First-principles data

- Hf3TiO8 (P-1): r2SCAN bulk modulus 191 GPa
- monoclinic Na2Ba3(CN2)4 (P21/c): r2SCAN+rVV10 bulk modulus 58 GPa
- tetragonal W2AlSi3 (P4mm): PBEsol bulk modulus 215 GPa
- orthorhombic Ti2Pd2Au (Cmcm): PBEsol bulk modulus 173 GPa
- NaCl-type strontium sulfide: r2SCAN bulk modulus 52 GPa; vs experimental value: bulk modulus 58 GPa
- monoclinic Ba3Al3N5 (C2/c): r2SCAN bulk modulus 89 GPa
- monoclinic CuGe2As3 (Cc): r2SCAN bulk modulus 72 GPa
- rhombohedral Ba3Pt7B2 (R-3m): r2SCAN bulk modulus 123 GPa